{"formula": "hexagonal SnMoS4 (tin molybdenum sulfide)", "sg": "P-6m2", "case": "ε_[0001] = +3%, uniaxial", "xc": "PET-OMat-S+D3(BJ) (machine-learned potential)", "ΔE vs. the undeformed cell [meV/atom]": 2.487, "uniaxial tensile stress (negative in compression) [GPa]": 1.210}